First-principles data

- Zn<sub>3</sub>Au<sub>2</sub>Ni<sub>3</sub> (P-4m2, tetragonal), uniaxial [001] strain of -1.5%: CHGNet 0.3.0 (machine-learned potential) strain energy 0.411 meV/atom, σ<sub>uniaxial</sub> (tensile > 0) -0.635 GPa